Computed values

r2SCAN+rVV10 gives a (131)-oriented La₆P₅F surface (C2/m, no. 12) (top layer La₆P₅F, then La₆P₅F) a scalar surface stress ½ Tr f (positive if tensile) of 0.7 N/m.

hybrid DFT (HSE06) gives F on O's site next to Ti on Mg's site in MgO (Fm-3m) a trap level Et − Ev (3+/2+) of 2.56 eV, a trap depth Ec − Et (3+/2+) of 3.98 eV, a trap level Et − Ev (2+/1+) of 4.25 eV, a trap depth Ec − Et (2+/1+) of 2.29 eV, a trap level Et − Ev (1+/0) of 6.23 eV and a trap depth Ec − Et (1+/0) of 0.31 eV.

r2SCAN+rVV10 with HSE06 band edges predicts that a Sb-for-Sn substitution (SbSn) in ordered Sn₀.₅Ge₀.₅Te (R3m, no. 160) (at the defect's most favorable μ limit) has a defect formation enthalpy with the Fermi energy at midgap of 0.01 eV.

DFT (r2SCAN) gives the (10-10) surface of Zr6N (P-31m) (ending in 2 Zr over Zr2N) a specific surface energy of 1.69 J/m².

DFT (r2SCAN) predicts that a (112̄0)-oriented DyPdIn surface (P6̄2m, no. 189) (top layer 2 Dy, then In) has a work function of 3.50 eV.

DFT (r2SCAN) gives a (111̄)-oriented silver lanthanum tungstate surface (C2/m, no. 12) (top layer 2 O, then WO) an energy of occupied surface states above the valence band maximum of 0.28 eV and a scalar surface stress ½ Tr f (positive if tensile) of 1.8 N/m.

hybrid DFT (HSE06) gives a F-for-Te substitution (FTe) in ordered Sr₀.₂₅Ca₀.₇₅Te (Cmmm, no. 65) (Wyck. 4h, x/a = 0.26, y/b = 0, z/c = 0.5) a trap level Et − Ev (1+/0) of 2.27 eV and a trap depth Ec − Et (1+/0) of 0.04 eV.

hybrid DFT (HSE06) predicts that a (110)-oriented B1 calcium sulfide surface (top layer CaS, then CaS, from the bulk band edges) has an E_vac − E_CBM of 2.06 eV.

hybrid DFT (HSE06) gives a (100)-oriented Sr₆Sc₂Al₄O₁₅ surface (C2, no. 5) (top layer O, then O and Al, from the bulk band edges) an E_vac − E_CBM of 1.69 eV.

r2SCAN on a learned potential's paths predicts that O migration by the vacancy mechanism in La10Si8O3 (P6/mmm) (path: the easiest) has a migration barrier Em of 2.21 eV.

r2SCAN+rVV10 with HSE06 band edges predicts that a S self-interstitial (Sᵢ) in Sr₃Te₂S (I4/mmm, no. 139) (remark: further charges may be stable) has a ZPL position for hole capture by a center of charge -2 of 1.77 eV, a Franck–Condon shift for hole capture at charge -2 of 0.88 eV, an average phonon energy for hole capture in charge state -2 of 22 meV, a lower bound on the Huang–Rhys factor S for hole capture in charge state -2 of 40.7, a classical barrier for nonradiative hole capture in charge state -2 of 0.23 eV and an emission maximum assuming radiative hole capture by a center of charge -2 of 0.89 eV.

DFT (r2SCAN) predicts that the (001) surface plane of Ba₅Ru₂O₉(O₂) (C2/c, no. 15) (top layer a half-occupied layer of O, then Ba and O) has an energy of occupied surface states above the valence band maximum of 0.14 eV and a scalar surface stress ½ Tr f (positive if tensile) of 1.6 N/m.